Task: estimate the DFT-r2SCAN result for the (10-2) surface of Ag3NiF6 in P21/c.
Answer: specific surface energy 0.50 J/m²

Q: What does DFT-r2SCAN give for a (201)-oriented surface of cubic Mo6ZnSi in #200?
A: The specific surface energy is 2.92 J/m².

Task: estimate the DFT-HSE06 result for monoclinic SrAlSiN3 in #4.
Answer: computed direct gap Eg^dir 4.76 eV, mass per unit volume 4.20 g cm⁻³ and energy above the convex hull of competing phases 6 meV/atom
Experiment gives SrAlSiN3 (orthorhombic, Cmc21) a density of 4.145 g/cm³ (calculated from X-ray cell).

Q: What does DFT-r2SCAN give for Sc2SnSb in Cmcm?
A: The density-of-states ratio g(EF)/⟨g(E)⟩ (average taken on the emptier side) is 0.87 and the average density of states on the emptier side is 0.43 per eV per atom.

Q: What does DFT-r2SCAN give for Cu2CoO4 in Fd-3m?
A: The cell volume per atom is 9.9 Å³/atom.

Task: estimate the diffusion Monte Carlo on cohesion (with LDA's fixed nodes) result for MgSiAsP in I212121.
Answer: DMC atomization energy per atom 3.61 eV atom⁻¹

Q: What does DFT-r2SCAN give for rhombohedral Mn2Pd3CuIn2 in #160?
A: The bulk elastic modulus is 129 GPa.

Task: estimate the DFT-HSE06 result for tetragonal ZnBe3Te4 in #121.
Answer: computed direct gap Eg^dir 2.72 eV

Task: estimate the r2SCAN+rVV10 result for TlV2Te4 in C2/m.
Answer: mass per unit volume 6.66 g cm⁻³, energy above the convex hull of competing phases 39 meV/atom, energy of cohesion 3.63 eV atom⁻¹ and DOS(EF) 0.41 per eV per atom

Q: What does DFT-r2SCAN give for monoclinic Hf3Cu2Ga4 in #8?
A: The cell volume per atom is 16.2 Å³/atom.

Q: What does DFT-r2SCAN give for hexagonal Y5Ir3 in #193?
A: The mass per unit volume is 9.07 g cm⁻³, the energy above the convex hull of competing phases is 49 meV/atom, the energy of cohesion is 6.03 eV atom⁻¹ and the DOS(EF) is 0.59 per eV per atom.

Q: What does r2SCAN+rVV10 give for monoclinic Rb2Cd3SnAs4 in #8?
A: The bulk elastic modulus is 35 GPa.

Task: estimate the DFT-HSE06 result for Ag4Sb2O5 in Pnna.
Answer: computed direct gap Eg^dir 2.96 eV

Q: What does DFT-r2SCAN give for Fe2Co13 in P-1?
A: The formation enthalpy is 0.00 eV atom⁻¹.

Q: What does DFT-HSE06 give for hexagonal Cs3OBr in #194?
A: The computed energy band gap is 2.88 eV.

Task: estimate the DFT-r2SCAN result for Ti3InO in Cmcm.
Answer: mass per unit volume 6.13 g cm⁻³, energy above the convex hull of competing phases 26 meV/atom, energy of cohesion 5.13 eV atom⁻¹ and DOS(EF) 0.53 per eV per atom